As-site C (site 3 of 5) in ordered In₀.₅Ga₀.₅P₀.₃₇₅As₀.₆₂₅ (Pm) (1 in 10) was studied in r2SCAN, where its cell length a equals 9.716 Å, its lattice parameter b equals 3.988 Å, its lattice parameter c equals 9.755 Å, its average nearest-neighbor distance at the 4-coordinate dopant site equals 2.199 Å and its atomic volume change ΔΩ/Ω0 equals -3.512 %.
Li substituting for Au (site 2 of 2) in MgAu6Ag (P-6m2) (1 in 18) was studied in r2SCAN, where its cell length a equals 5.781 Å, its lattice parameter c equals 4.769 Å, its average nearest-neighbor distance at the 12-coordinate dopant site equals 2.875 Å and its atomic volume change ΔΩ/Ω0 equals -0.769 %.